{"compound": "amorphous InGaZnO4 (cooled at 3 K/ps)", "system": "In atom (bonded to 6 O; 2.85 Å from the defect) at interstitial H (charge -1; as a hydroxyl; nearest metals Ga at 2.3 Å, Ga at 2.5 Å, In at 2.7 Å, In at 2.9 Å and Ga at 2.9 Å)", "method": "LAK on r2SCAN geometries", "remark": "such values missed their lab check, which had only other elements; a learned potential made the glass; it may ionize in a larger cell; metals trap two of the electrons, and in HSE06 such forms are almost never as stable as charge +1; includes a lasting rearrangement of the glass; the sign means little, as η is near 1", "QCC C_Q for In-115 [MHz]": 210}